[DFT (r2SCAN)] triclinic HgZn₆Te₇ (No. 1): unit-cell parameter a = 4.363 Å, unit cell dimension b = 7.562 Å, length of lattice vector c = 13.12 Å
[hybrid DFT (HSE06)] trigonal RaCa₂As₂ (No. 164): unit-cell parameter a = 4.916 Å, length of lattice vector c = 8.195 Å, density ρ = 4.415 g cm⁻³, average nearest-neighbor distance ⟨d_NN⟩ = 3.081 Å, minimum distance between any two atoms = 2.961 Å
[DFT (r2SCAN)] Pd8In2Bi (P4/mmm): unit-cell parameter a = 4.029 Å, length of lattice vector c = 11.66 Å
[DFT (r2SCAN)] rhombohedral MgPb₃S₃Se (No. 160): unit-cell parameter a = 4.106 Å, length of lattice vector c = 41.12 Å